Simulation summary

intermetallic MnCo$_{2}$Al$_{4}$ (R$\bar{3}$m) / r2SCAN, harmonic / maximum phonon energy ħω_max (r²SCAN) 411 cm⁻¹ / lowest phonon frequency at cell-doubling wave vectors from r2SCAN (negative values denote imaginary modes) 93 cm⁻¹ / band-edge frequency ratio f$_{upper}$/f$_{lower}$ of the first phononic bandgap calculated with r2SCAN (1 if no gap exists) 1 / volumetric heat capacity at 298 K in the harmonic approximation (r2SCAN) 2.724 MJ/(m³·K)
wakefieldite (yttrium orthovanadate), temperature: 300 / Boltzmann equation in the hybrid HSE06 / orientationally averaged κ$_{ph}$ at T = 300 K from the BTE with HSE06 force constants 8.93 W/m-K / min. principal κ$_{L}$ (300 K, BTE, HSE06) 7.70 W/m-K / HSE06 Boltzmann-transport lattice thermal conductivity anisotropy (highest/lowest direction) at 300 K 1.48 / average phonon linewidth as a percentage of frequency at 300 K from a BTE calculation at the HSE06 level 1.87 % / proportion of lattice thermal conductivity due to interband phonon tunnelling at 300 K (Boltzmann transport, HSE06) 5.45 %; vs experiment: thermal conductivity 9.5 W/(m K) (single crystal, along c, undoped, approximate literature average)
MgFe2PdO6 (R3) / r2SCAN meta-GGA / total magnetic moment per atom 0.00 μB per atom
intermetallic MgPd$_{2}$ (Pnma) / r2SCAN meta-GGA / ρ$_{ph}$(300 K) along the best-conducting direction (r2SCAN) 4.15 micro-ohm cm / ratio of the largest to the smallest principal resistivity calculated with r2SCAN 1.79 / r2SCAN electron-phonon resistivity at 77 K in the Ziman approximation 0.86 micro-ohm cm / r2SCAN relative temperature coefficient of the electron-phonon resistivity, d(ln ρ)/dT, at 300 K 0.357 % per K / Drude mean free time of electrons at 300 K from the r2SCAN functional 46.0 fs / r2SCAN plasma frequency 4.66 eV
Mg2ZrN2 (P-3m1) / r2SCAN meta-GGA / ρ$_{ph}$(300 K) along the best-conducting direction (r2SCAN) 11.96 micro-ohm cm
La$_{2}$Si$_{3}$O$_{9}$ (P6$_{3}$/m) / r2SCAN meta-GGA / bulk modulus B$_{0}$ 60 GPa
intermetallic V$_{3}$Zn (Cmmm) / r2SCAN meta-GGA / total magnetic moment per atom 0.00 μB per atom
hafnium lead carbide MAX phase / r2SCAN meta-GGA / rigidity modulus 82 GPa / Young's modulus of elasticity 205 GPa